W2MoSi6 [Fmmm] was studied in DFT-PBEsol, where its lattice constant a equals 4.526 Å, its lattice constant b equals 7.820 Å and its lattice constant c equals 13.58 Å. Within DFT-PBEsol, TiZrGe$_2$Si$_2$ [No. 5] is found to have a lattice constant a of 5.017 Å, a lattice constant b of 8.575 Å, a lattice constant c of 5.077 Å, a density of 5.948 g/cm³, a mean distance to the nearest neighbour of 2.628 Å and a β of the conventional cell of 119.5 °. A substitutional S impurity at the N site (next to 3 Al and 1 Ga) in Al$_2$Ga$_3$InN$_6$ [No. 8] (1 in 18) was studied in DFT-r2SCAN, where its lattice constant a equals 12.02 Å, its lattice constant b equals 3.251 Å, its lattice constant c equals 7.751 Å, its mean distance from the doped site to its 4 nearest neighbours equals 2.263 Å and its change in volume per atom equals 4.200 %. Within DFT-PBE, SnGeSeTe [R3m] is found to have a lattice constant a of 4.232 Å and a lattice constant c of 22.21 Å. Within DFT-PBEsol, a substitutional Au impurity at the Zn site in InZnScO$_4$ [No. 160] (1 in 4) is found to have a lattice constant a of 3.413 Å, a lattice constant c of 26.38 Å, a mean distance from the doped site to its 4 nearest neighbours of 2.215 Å and a change in volume per atom of 2.015 %. PtSeTe [No. 156] was studied in DFT-PBE, where its lattice constant a equals 3.955 Å and its lattice constant c equals 5.234 Å. Within DFT-PBEsol, a substitutional Nb impurity at the Ti site in TiHfPb$_2$O$_6$ [No. 25] (1 in 4) is found to have a lattice constant a of 4.032 Å, a lattice constant b of 7.999 Å, a lattice constant c of 4.191 Å, a mean distance from the doped site to its 5 nearest neighbours of 1.974 Å and a change in volume per atom of 0.813 %. Within DFT-PBEsol, NbMo2 [Fmmm] is found to have a lattice constant a of 3.172 Å, a lattice constant b of 4.518 Å, a lattice constant c of 13.37 Å, a density of 9.870 g/cm³, a mean distance to the nearest neighbour of 2.702 Å and a shortest distance between two atoms of 2.674 Å.